We ran r²SCAN+rVV10 on triclinic S<sub>3</sub>SeVY [P-1, triclinic] and found that its band-gap shift per unit pressure is -97.4 meV/GPa, its calculated band gap volume deformation potential is 1.87 eV, its calculated hydrostatic deformation potential of the lowest direct gap (dE/d ln V) is 2.08 eV and its incompressibility K is 19.2 GPa.

When cubic Cu2Pd6B [#225] is calculated with r2SCAN, the shear modulus μ is 44.4 GPa, the Young's modulus of elasticity is 122 GPa, the Poisson's ratio is 0.38, the ρ is 10.4 g/cm^3, the incompressibility K is 171 GPa and the universal anisotropic index is 0.19.